HSE gives a substitutional Lu impurity at the Hf site (Lu$_{Hf}$) in o-HfO$_2$ in Pca2$_1$, No. 29 (charge +1, spin 1, about C1 symmetry, nucleus: O with 3 Hf at 2.05 to 2.29 Å, 2.36 Å from the atom with the most spin) (remark: a lower, rearranged state exists; the electron may be partly the host's own) a principal ¹⁷O hyperfine value (smallest in size) of 3.74 MHz, a principal ¹⁷O hyperfine value (middle in size) of 4.71 MHz, a principal ¹⁷O hyperfine value (largest in size) of -67.2 MHz and a core-polarization part of the isotropic ¹⁷O hyperfine coupling of 20.5 MHz.
r²SCAN+rVV10 predicts that the band of the O-H stretch of hydrogen-bonded OH bonded to Si (the higher in wavenumber of 2 such; one mode per cell) at the reacting site after the step Ge-O-H* + Hf(NMe2)4 → Ge-O-Hf(NMe2)3* + HNMe2 (earlier: GeCl4 binds at O-H and loses Cl as HCl, then H2O replaces the grafted group's Cl with OH, releasing HCl (three times)) on hydroxylated α-cristobalite SiO$_2$(101) (single silanols, 4.9 OH/nm²) (1.6 nm² supercell) (remark: the product may have lower forms) has a mean length of the stretching bonds of 0.977 Å, a Cartesian force constant between the bond's two atoms (along the bond) of 42.0 eV/Å² and a hydrogen-bond length from H to O of 1.82 Å.